{"formula": "MgCd₂ZnTe₄", "sg": "Cm, no. 8", "xc": "r²SCAN", "volume per atom [Å³/atom]": 33.2}
{"formula": "Ga₂Al₂P₃Sb", "sg": "Pm, no. 6", "case": "Hg_{Ga} center (next to 3 P and 1 Sb), 1/8 substitution", "xc": "r²SCAN", "energy of substitution [eV]": 1.67}
{"formula": "Zn5S2SeTe2", "sg": "I-4m2", "case": "neutral Se interstitial, 30-atom cell", "xc": "DD-PBE0", "calculated widest DOS gap near the Fermi level E_F [eV]": 2.091, "calculated gap between the highest occupied and lowest unoccupied levels [eV]": 2.091}
{"formula": "Sc₂SbTe", "sg": "R3̄m, no. 166", "case": "(112̄0) surface, 8.2 Å slab", "xc": "PBEsol", "work function φ [eV]": 3.80}